DFT results

r²SCAN run on Co at the Σ9 (114)[1-10] symmetric tilt grain boundary in fcc Rh, substituting for Rh, 0.82 solute atoms per nm² finished: shortest Co–Rh interatomic distance = 2.54 Å, Bader charge on the cobalt solute = 0.47 e, GB expansion along the plane normal, referenced to the clean GB = -0.02 Å, cobalt solute magnetic moment = 2.16 μB